Simulation summary

Q: What does ωB97M-V//r2SCAN+rVV10 give for the reaction B(CH3)3(g) → B(CH3)2* + CH3* (dissociative adsorption) at two neighbouring atoms of a step's edge (bare Si and bare Si) on otherwise H-covered 4H-SiC(000-1) with bilayer steps (2.62 nm² cell) (remark: r2SCAN+rVV10 missed its lab check on barriers; a spin crossing wasn't calculated)?
A: The transition-state energy relative to the adsorbed state is 0.20 eV and the reverse barrier is 1.71 eV.

Q: What does r2SCAN on r2SCAN+rVV10 geometries give for intact adsorbed CN on adsorbate-free Cu (111) facet (surface concentration Γ = 1.14 nm⁻²)?
A: The work function (WF) of the surface with the adsorbed species is 5.57 eV.

Q: What does RPBE//rev-vdW-DF2 give for cyclo[CCHCH(O)CHCHCH]* → cyclo[CCCH(O)CHCHCH]* + H* on Mo(110)?
A: The activation energy from the adsorbed reactant is 1.16 eV.

Q: What does r2SCAN give for an O atom (bonded to 2 In and 1 Ga; 2.54 Å from the defect) at interstitial H (charge -1; as H on metal; nearest metals In at 1.8 Å, In at 2.1 Å, Ga at 3.3 Å, Zn at 3.4 Å and In at 3.6 Å) in a-In–Ga–Zn–O with cation ratio In:Ga:Zn = 2:2:1 (remark: not checked against measurements; a learned potential made the glass; usually not the lowest form at this charge; without the cell's charged background, about 0.2 eV higher per unit of positive charge; with the core hole its sign may differ)?
A: The initial-state O 1s binding energy relative to the average for oxygen in the defect-free film is -0.69 eV and the initial-state oxygen 1s core-electron binding energy minus that of the same atom without the defect is -0.19 eV.